Simulation summary

When neutral antisite Ge on the Ga sublattice (6-fold site) in Al1 Ga1 Ge1 O5 (space group Pc) (supercell of 32 atoms) is calculated with PBE, the mean outward shift of the defect site's first shell of neighbours is 0.030 Å and the largest shift of a host atom is 0.058 Å.
When a neutral Au vacancy in L12 Cu3Au (space group Pm-3m) (32-atom cell) is calculated with r2SCAN, the mean outward shift of the defect site's first shell of neighbours is -0.076 Å and the largest shift of a host atom is 0.076 Å.
We ran r2SCAN on neutral antisite Ge on the Hf sublattice in ordered HfSn$_{0.5}$Ge$_{0.5}$O$_{4}$ (space group Cmmm) (supercell of 24 atoms) and found that its mean outward shift of the defect site's first shell of neighbours is -0.108 Å and its largest shift of a host atom is 0.146 Å.
When a neutral Ag vacancy in hexagonal Ag$_{2}$O (space group P$\bar{3}$m1) (supercell of 27 atoms) is calculated with PBE, the mean outward shift of the defect site's first shell of neighbours is 0.150 Å and the largest shift of a host atom is 0.152 Å.
When a neutral C vacancy (site 1 of 2) in 4H-SiC (space group P6$_{3}$mc) (supercell of 32 atoms) is calculated with PBEsol, the mean outward shift of the defect site's first shell of neighbours is 0.025 Å and the largest shift of a host atom is 0.049 Å.